DFT results

1. tetragonal strontium titanium oxide (space group I4/mcm), Al dopant on a Ti site, charge +1, spin 1, about C1 symmetry, nucleus: Sr with 12 O at 2.66 to 2.86 Å, 2.84 Å from the atom with the most spin: r2SCAN on HSE06 geometries (remark: some of the distortion may be the host's own; the isotropic part lacks core polarization) strontium-87 Fermi-contact hyperfine coupling 3.53 MHz, axial part (A∥ − A_iso)/2 of the ⁸⁷Sr hyperfine interaction -0.13 MHz
2. bare Cu2O(111), ordered monolayer of the carboxylic acid C11H5F17O2 (R-COOH → RCOO* + H*, R = 1H,1H,2H,2H-perfluorodecyl, H* on a surface anion), 2.15 molecules per nm², 2 per cell: optB88-vdW on rev-vdW-DF2 geometries (remark: this kind of calculation missed its lab check; such changes were mostly too negative; a non-stoichiometric surface may be more stable; protons moved, so the layer isn't quite the equation's product; includes a rearrangement of the surface) vacuum level shift ΔE_vac on coating, excluding band bending 0.04 eV
3. hydroxylated α-Al₂O₃(0001) with 15.3 bridging OH/nm², reaction O-H* + O-GaMe2* → (O)2GaMe* + CH4 (later ligand exchange; following O-H* + GaMe3 → O-GaMe2* + CH4; the grafted Ga is bonded to one O and one OH of the surface), 1.37 nm² slab cell: r2SCAN+rVV10 (remark: not checked against measurements) energy change of reaction, final state = separated products -0.38 eV, ΔE(ads. products), pre-desorption reaction energy -0.56 eV, E_des of the gaseous product 0.18 eV
4. Cu at the coincidence interface of Ru(0001) with bcc Ta(110), solute coverage 1 atom per 0.76 nm², 6:5 coincidence cell, 19.5° rotation, Ta strained 0.2% and -1.8%: r²SCAN (remark: not checked against measurements; an idealized interface, with no sites tried inside the Ta; the conductor would break within itself first) surface segregation energy of the solute at the Ta fracture surface relative to a substitutional site in bulk Ru (negative = favorable) -0.98 eV
5. ZB indium(III) phosphide, N dopant on a P site, using elemental reference phases for the atomic chemical potentials: rev-vdW-DF2 with HSE06 band edges (remark: not checked against measurements) E_form (EF at midgap) 1.04 eV, favoured charge state with the Fermi energy at the middle of the band gap 0.00 e
6. melt-quenched amorphous InGaZnO₄ (quench rate 270 K/ps), In atom (with a share of the trapped electrons; neighbours O at 2.05, 2.12, 2.17 and 2.18 Å; nearest metal In at 3.05 Å; 4.28 Å from the defect) at interstitial H (charge -1; as a hydroxyl; nearest metals Zn at 2.3 Å, In at 2.5 Å, In at 2.6 Å, In at 2.7 Å and In at 2.9 Å): HSE06 on r2SCAN geometries (remark: such values missed their lab check, which had only other elements; a learned potential made the glass; metals trap two of the electrons, and in HSE06 such forms are almost never as stable as charge +1) ¹¹⁵In quadrupolar coupling constant C_Q 295 MHz, quadrupolar asymmetry parameter ηQ 0.46
7. single Y atom on freestanding graphene containing a 21.8° tilt grain boundary composed of 5-7 rings, adatom at its binding site: r2SCAN+rVV10 (remark: the spin state depends on the k-mesh) μ_Y (Hirshfeld) 0.60 μ_B, total magnetisation 0.98 μ_B
8. second intermediate in the aqueous cleavage of the Y-O bond of Y(OH)2(H2O)-OSi(OH)3 (a cluster model of a silicate of Y) by H2O2 (keeping its O-O bond), 3 further explicit waters, etchant at 1 mol/L, a path on which the metal first binds the new group; at this point: with the bond whole and a new group other than water on the metal: B3LYP-D4/C-PCM Y–O(leaving group) distance 2.322 angstrom